r²SCAN predicts that Si: silicon with 3 Si and 1 H added, in charge state +1, structure f4a220 has an energy relative to the starting structure of -0.86 eV.